{"formula": "Cr2 Ge2 Ti1 Zr1", "sg": "Pmn21", "xc": "r2SCAN", "formation energy from the elements [eV/atom]": -0.50}
{"formula": "Ca1 Te5 Ti2", "sg": "C2/m", "xc": "r2SCAN", "formation energy from the elements [eV/atom]": -1.06}
{"formula": "Ti3AuSb5", "sg": "P-421m", "xc": "r²SCAN+rVV10", "formation energy from the elements [eV/atom]": -0.39}
{"formula": "Au2 Co1 Te5", "sg": "P-1", "xc": "r²SCAN+rVV10", "formation energy from the elements [eV/atom]": -0.07}